Computed values

The reaction Al-O + H2 → Al-H + H-O of one molecule with one Al-O bond in amorphous LaAlO3 network (for a representative 1.76 Å bond between the Al under attack (bound to 4 O) and the leaving-group O (bound to 2 Al and 1 La, at 113° and 125° to the bond)) was studied in r2SCAN+rVV10 (remark: a learned potential made the glass; other bonds change too; the attacked bond doesn't fully break), where its transition-state ΔZPE with respect to the free molecule and the bare glass equals 0.15 eV and its zero-point energy correction to the reaction energy (relative to the free gas and the empty glass) equals 0.25 eV.
F on O's site next to P on Si's site in HfSiO4 (I41/amd) (charge -4, C1 symmetry, local vibrational mode: the 2nd highest of 3, mostly of atoms other than the defect's P and F, in a phonon gap) was studied in DFT (r2SCAN) (remark: may lie within the host's longitudinal optical band), where its fraction of the mode's kinetic energy on one O atom 2.61 Å from the defect F atom equals 0.42, its fractional contribution to the mode kinetic energy from a Si neighbour 2.13 Å away from the P of the defect equals 0.05, its fraction of the mode's kinetic energy on one O atom 2.41 Å from the defect F atom equals 0.04, its fraction of the mode's kinetic energy on a nearby O atom (largest contribution among 4 such atoms) equals 0.03, its modal KE fraction (nearby O, 2nd highest value of 4) equals 0.03 and its fraction of the mode's kinetic energy on a nearby O atom (3rd largest contribution among 4 such atoms) equals 0.03.
Ru(10-10) + 17.4 Cl/nm² (adsorbed on the bare surface) (surface area of 0.92 nm² per cell) was studied in r2SCAN+rVV10 (remark: a rebuilt layer, which a real surface needn't reach; its electronic state is in doubt; r2SCAN+rVV10's magnetism here may be an artefact), where its number of severed backbonds in the slab cell equals 16.
Within LAK on r2SCAN geometries, an O atom (bonded to 2 In and 1 Ga; 3.74 Å from the defect) at an O vacancy with one H 4.6 Å away (charge +1; as H on metal; the missing O was bonded to 1 In and 3 Zn; the metals nearest to the vacant site are Zn at 1.9 Å, Zn at 2.3 Å, In at 2.6 Å, Zn at 2.9 Å and Ga at 3.2 Å) in amorphous InGaZnO4 (cooled at 270 K/ps) (remark: such values missed their lab check; a learned potential made the glass; includes a lasting rearrangement of the glass) is found to have a C_Q (e²qQ/h) of ¹⁷O of 3.94 MHz.
Within rev-vdW-DF2, an ordered monolayer of the amine C6H7N (R-NH2 → RNH2*, R = phenyl) on pristine Rh(111) (areal density 4.6 nm⁻², 2-molecule supercell) (remark: this kind of calculation missed its lab check; such tilts were far too large; not every molecule is bonded to the surface) is found to have an average chain tilt angle with respect to the surface normal of 40 °.
interstitial V in amorphous W50Si20N30 (largest-void insertion with ionic relaxation, mean of the per-site values) was studied in RPBE on r2SCAN geometries (remark: not checked against measurements; a learned potential made the glass; the glass settled further at some sites), where its E_sol (ref. bulk V) equals -0.71 eV.
A surface Zn atom (bonded to 3 O, and to O of the adsorbate; 1.3 Å below the adsorbate-free surface's top heavy atom) beside intact adsorbed CO on (0001)-oriented wurtzite-phase ZnO, surface-hydroxylated to 5.6 bridging OH groups/nm² (at a coverage of 0.92/nm²) was studied in r2SCAN ΔSCF on r2SCAN+rVV10 geometries (remark: the slab has an unscreened polarization field; the slab's own field lowers the top's lines by roughly 0.2 eV against the substrate's; its calibration, in a metal, may not carry over; a bond of the surface opens), where its Zn 2p3/2 core ionization energy (relative to the vacuum level of the surface with no adsorbate, calibrated using one experimental peak) equals 1024.47 eV.
Within r2SCAN+rVV10, a top Mg atom (originally bonded to 5 F) carrying 1 NMe3 on MgF2(110) (1.58 nm² cell) is found to have a q_Bader(Mg) of 1.78 e, a net Bader charge of all ligands of 0.04 e, an outward shift of the Mg atom of 0.27 Å, a shortest surface bond of the Mg atom of 1.99 Å and a number of bonds still linking the Mg atom to the surface of 5.